NiBi3 (Pnma) / r2SCAN+rVV10 / vibrational free energy (50 K): 14 meV/atom / vibrational free energy (100 K): 3 meV/atom / vibrational free energy (200 K): -33 meV/atom / vibrational free energy (298 K): -81 meV/atom / vibrational free energy (600 K): -272 meV/atom / vibrational free energy (1000 K): -586 meV/atom
PrSF (P4/nmm) / r²SCAN / vibrational free energy (50 K): 39 meV/atom / vibrational free energy (100 K): 36 meV/atom / vibrational free energy (200 K): 22 meV/atom / vibrational free energy (298 K): -3 meV/atom / vibrational free energy (600 K): -119 meV/atom / vibrational free energy (1000 K): -333 meV/atom
NaSmGeO4 (Pnma) / r²SCAN / vibrational free energy (50 K): 62 meV/atom / vibrational free energy (100 K): 61 meV/atom / vibrational free energy (200 K): 50 meV/atom / vibrational free energy (298 K): 31 meV/atom / vibrational free energy (600 K): -63 meV/atom / vibrational free energy (1000 K): -243 meV/atom
SrBi6O4(PO4)4 (P-1) / r²SCAN / vibrational free energy (50 K): 74 meV/atom / vibrational free energy (100 K): 72 meV/atom / vibrational free energy (200 K): 60 meV/atom / vibrational free energy (298 K): 40 meV/atom / vibrational free energy (600 K): -53 meV/atom / vibrational free energy (1000 K): -231 meV/atom
BaSr2CuF8 (P-1) / r²SCAN / vibrational free energy (50 K): 40 meV/atom / vibrational free energy (100 K): 37 meV/atom / vibrational free energy (200 K): 21 meV/atom / vibrational free energy (298 K): -4 meV/atom / vibrational free energy (600 K): -124 meV/atom / vibrational free energy (1000 K): -341 meV/atom
BaCu2O3 (Cmmm) / r²SCAN / vibrational free energy (50 K): 50 meV/atom / vibrational free energy (100 K): 48 meV/atom / vibrational free energy (200 K): 35 meV/atom / vibrational free energy (298 K): 12 meV/atom / vibrational free energy (600 K): -94 meV/atom / vibrational free energy (1000 K): -293 meV/atom
Cu2HgSnTe2Se2 (C2) / r2SCAN+rVV10 / vibrational free energy (50 K): 21 meV/atom / vibrational free energy (100 K): 13 meV/atom / vibrational free energy (200 K): -15 meV/atom / vibrational free energy (298 K): -54 meV/atom / vibrational free energy (600 K): -220 meV/atom / vibrational free energy (1000 K): -500 meV/atom
BiZn2ScO6 (R3) / r²SCAN / vibrational free energy (50 K): 60 meV/atom / vibrational free energy (100 K): 58 meV/atom / vibrational free energy (200 K): 48 meV/atom / vibrational free energy (298 K): 30 meV/atom / vibrational free energy (600 K): -62 meV/atom / vibrational free energy (1000 K): -241 meV/atom